formula; case; functional; remark; result
RuO4(ads) → RuO3(ads) + O(ads) on Ru(0001) at an O precoverage of 5.9 nm⁻²; cell cross-section 1.02 nm^2; harmonic transition-state theory on r2SCAN+rVV10//rev-vdW-DF2; "the same calculation in rev-vdW-DF2 missed its lab check on clean surfaces' barriers; a bond is so stretched that an adsorbate may be little more than its pieces; an adsorbed state may be short-lived; a ligand has nearly left the adsorbed molecule; no saddle was found on the path; may be too fast, as any rise to the separated fragments isn't counted"; "log10 of the forward rate constant in s⁻¹ (200 °C) 12.9; log10 of the forward rate constant in s⁻¹ (300 °C) 13.0; log10 of the forward rate constant in s⁻¹ (400 °C) 13.1"
the reaction NH* → H* + N* on Mo(110); -; harmonic transition-state theory on r2SCAN+rVV10//rev-vdW-DF2; the same calculation in rev-vdW-DF2 missed its lab check on barriers; "log10 of the forward rate constant in s⁻¹ (200 °C) 2.1; log10 of the forward rate constant in s⁻¹ (300 °C) 4.1; log10 of the forward rate constant in s⁻¹ (400 °C) 5.5; log10 of the backward rate constant in s⁻¹ (300 °C, per site at unit coverages) 0.9"